{"compound": "rhombohedral Au3In4", "space_group": "R-3m, #166", "method": "MACE-MPA-0 (machine-learned potential)", "G_H [GPa]": 6.65, "Hill-averaged Young's modulus [GPa]": 18.96, "stiffness matrix element C11 [GPa]": 71.82, "stiffness matrix element C12 [GPa]": 49.13, "stiffness matrix element C13 [GPa]": 41.93, "stiffness matrix element C33 [GPa]": 37.41}